First-principles data

* rubidium lithium thorium oxide (Rb2Li2ThO4) [No. 12]: r²SCAN occupation n_2p per O atom 5.1, normalized first moment of the occupied O 2p projected density of states about the VBM -1.23 eV
* rubidium palladium neptunium selenide (Rb2Pd2NpSe4) [No. 12]: r2SCAN+rVV10 average volume of rubidium atoms by Bader partitioning 27.5 Å³, average volume of palladium atoms by Bader partitioning 19.6 Å³, average volume of neptunium atoms by Bader partitioning 20.2 Å³, average volume of selenium atoms by Bader partitioning 31.5 Å³
* cesium palladium uranium selenide (Cs2Pd3USe6) [No. 69]: r2SCAN+rVV10 average QTAIM charge of Cs 0.81 e, average QTAIM charge of Pd 0.11 e, average QTAIM charge of U 1.95 e, average QTAIM charge of Se -0.65 e
* NbVCP [No. 186]: r²SCAN B0 233 GPa